Q: What does vdW-DF-C09 give for orthorhombic GaInAsSb (Pmm2) (sheared by +2.25% between the [100] and [010] axes)?
A: The elastic strain energy is 0.791 meV/atom and the shear stress is 0.390 GPa.

Task: estimate the PET-OMAD-S (machine-learned potential) result for β-tin silicon ((001) biaxial strain, ε_∥ = +2%, ε_⊥ = 0).
Answer: elastic strain energy 9.890 meV/atom and direction-averaged in-plane stress σ_ip (positive for tension) 4.963 GPa

Task: estimate the DFT-PBEsol result for rhombohedral Sc6InN7 (R-3m) (+1% isotropic strain within the (0001) plane).
Answer: elastic strain energy 3.171 meV/atom and direction-averaged in-plane stress σ_ip (positive for tension) 4.626 GPa

Task: estimate the PET-OMAD-S (machine-learned potential) result for monoclinic PbBi (C2/m) ((001) biaxial strain, ε_∥ = +1.6%, ε_⊥ = 0) (remark: doubtful: it relaxed to a cell whose proportions differ from the given one's by over 8%).
Answer: elastic strain energy 5.051 meV/atom and direction-averaged in-plane stress σ_ip (positive for tension) 1.454 GPa

Task: estimate the rigid-ion Morse (force field) result for orthorhombic Sr3SnTi2O9 (Cmmm) ((001) biaxial strain, ε_∥ = +2.4%, ε_⊥ = 0).
Answer: elastic strain energy 15.74 meV/atom and direction-averaged in-plane stress σ_ip (positive for tension) 7.848 GPa

Q: What does PET-OMAD-S (machine-learned potential) give for orthorhombic HZO (Pban) (+1% isotropic strain within the (100) plane)?
A: The elastic strain energy is 2.697 meV/atom and the direction-averaged in-plane stress σ_ip (positive for tension) is 3.842 GPa.

Task: estimate the GFN1-xTB (tight binding) result for cubic CdMgGa4O8 (F-43m) ((001) biaxial strain, ε_∥ = +2%, ε_⊥ = 0).
Answer: elastic strain energy 5.392 meV/atom and direction-averaged in-plane stress σ_ip (positive for tension) 3.559 GPa

Q: What does DFT-PBE give for orthorhombic tantalum pentoxide (Cmmm) (+2% [010] uniaxial strain)?
A: The elastic strain energy is 4.226 meV/atom and the axial stress under uniaxial loading (tensile positive) is 4.725 GPa.

Q: What does PET-OMat-S (machine-learned potential) give for LiInO2 (I41/amd) (-1.2% biaxial strain in the (001) plane)?
A: The elastic strain energy is 2.143 meV/atom and the direction-averaged in-plane stress σ_ip (positive for tension) is -2.498 GPa.

Q: What does rigid-ion Morse (force field) give for cubic barium titanate (Pm-3m) ((111) biaxial strain, ε_∥ = -3%, ε_⊥ = 0)?
A: The elastic strain energy is 32.48 meV/atom and the direction-averaged in-plane stress σ_ip (positive for tension) is -14.56 GPa.

Task: estimate the PET-OMAD-S (machine-learned potential) result for Hf5Zr3N8 (Cm) (-3% uniaxial strain along [010], other dimensions held).
Answer: elastic strain energy 15.14 meV/atom and axial stress under uniaxial loading (tensile positive) -14.47 GPa

Q: What does PET-MAD-S 1.6 (machine-learned potential) give for monoclinic Ti5SnN6 (C2/m) (+3% isotropic strain within the (001) plane)?
A: The elastic strain energy is 27.29 meV/atom and the direction-averaged in-plane stress σ_ip (positive for tension) is 13.89 GPa.